Computed values

the Mo2W(001) surface (Fmmm) (13.3 Å thick) was studied in PBE, where its DOS within ~0.2 eV of EF equals 0.764 states/eV per atom.

Within PBEsol, L12 Au3Pt is found to have a DOS within ~0.2 eV of EF of 0.472 states/eV per atom.

the AlAg(11-20) surface (P-6m2) (5.8 Å thick) was studied in PBEsol (remark: doubtful), where its DOS within ~0.2 eV of EF equals 0.339 states/eV per atom.

A (100)-oriented surface of yttrium tetraboride (YB4) (P4/mbm) (10.6 Å thick) was studied in PBE, where its DOS within ~0.2 eV of EF equals 0.239 states/eV per atom.

ordered HfSSe0.5Te0.5 (Pm) was studied in LDA, where its DOS within ~0.2 eV of EF equals 0.106 states/eV per atom.

the CuAl(10-10) surface (R-3m) (5.6 Å thick) was studied in PBE, where its DOS within ~0.2 eV of EF equals 0.380 states/eV per atom.

Within PBE, the (101) surface of θ-Al2Cu (I4/mcm) (7.6 Å film) is found to have a DOS within ~0.2 eV of EF of 0.374 states/eV per atom.

the ordered Ge2.5Si0.5C(11-20) surface (P3m1) (5.4 Å thick) was studied in r2SCAN+D3(BJ), where its DOS within ~0.2 eV of EF equals 0.402 states/eV per atom.

Within PBE, the Al3AuLa(100) surface (I4mm) (4.4 Å thick) is found to have a DOS within ~0.2 eV of EF of 0.607 states/eV per atom.

the C49 hafnium disilicide(001) surface (3.7 Å thick) was studied in PBE, where its DOS within ~0.2 eV of EF equals 0.623 states/eV per atom.

Within PBE, the AlNiCo2(100) surface (I4/mmm) (3.6 Å thick) is found to have a DOS within ~0.2 eV of EF of 1.018 states/eV per atom, a spin polarization near EF of -55.63 % and a maximum site-projected spin moment of 1.519 Bohr magnetons.

Within rev-vdW-DF2, the (100) surface of SnPbGe2 (Pmn21) (8.8 Å film) (remark: doubtful) is found to have a DOS within ~0.2 eV of EF of 0.170 states/eV per atom.

The (11-20) surface of MgMnMo2N4 (P-3m1) (5.7 Å film) was studied in r2SCAN, where its DOS within ~0.2 eV of EF equals 0.389 states/eV per atom, its spin polarization near EF equals -30.85 % and its maximum site-projected spin moment equals 3.031 Bohr magnetons.

Within PBE, the (100) surface of IrNiGe2 (Pmn21) (5.4 Å film) is found to have a DOS within ~0.2 eV of EF of 0.502 states/eV per atom.

Within PBE+D3, the ordered Ga0.5Al0.5(10-10) surface (R-3m) (5.0 Å thick) (remark: doubtful) is found to have a DOS within ~0.2 eV of EF of 0.526 states/eV per atom.

Within PBEsol, a (11-20)-oriented surface of bismuth iron oxide (BiFeO3) (R3c) (5.5 Å thick) (remark: not the ground state) is found to have a DOS within ~0.2 eV of EF of 0.538 states/eV per atom and a spin polarization near EF of -54.39 %.